{"compound": "Sc3AgAl3Ge2", "space_group": "P31m", "system": "neutral Al vacancy, 27-atom cell, from the pure elements", "method": "r2SCAN+SOC", "formation energy [eV]": 0.82}
{"compound": "MoAl4", "space_group": "No. 1", "system": "point defect Si_Al (site 2 of 7), 1 in 24", "method": "r2SCAN-L", "remark": "doubtful: it includes the strain energy of another functional's geometry", "substitution energy E_sub [eV]": 0.24}